DFT results

the reaction HCHO* → HCO* + H* on Mo(110) precovered with 6.2 Br per nm², 1.12 nm² cell
functional: r2SCAN+rVV10//rev-vdW-DF2
remark: the same calculation in rev-vdW-DF2 missed its lab check on clean surfaces' barriers
activation energy from the adsorbed reactant: 0.31 eV
reverse barrier referenced to the products adsorbed separately: 1.14 eV
change in transition-state energy from the clean surface, with both energies relative to the gas: 0.58 eV

the reaction Ir(MeCp)(chd)* → Ir(cyclo[CH2CHCHCHCHCH])(MeCp)* + H* on Ir(211) precovered with 1.6 (MeCp) per nm², 1.82 nm² cell, chd: 1,3-cyclohexadiene
functional: rev-vdW-DF2
remark: this method missed its lab check on clean surfaces' barriers; an adsorbate's ring lies on the surface, and has nearly left its metal
activation energy from the adsorbed reactant: 0.89 eV

reaction Rh(EtCp)(cod)* → Rh(EtCp)* + cod* on Rh(211) precovered with 11.2 H per nm², 1.78 nm² cell, cod: 1,5-cyclooctadiene
functional: RPBE//rev-vdW-DF2
remark: an adsorbate's ring lies on the surface, and has nearly left its metal; the barrier may be too high, as the path starts above the reactants' lowest state; a lower path, on which other bonds change too, may exist; DFT didn't follow the whole path; the reactant is unbound in this method, so this means little
activation energy from the adsorbed reactant: 1.92 eV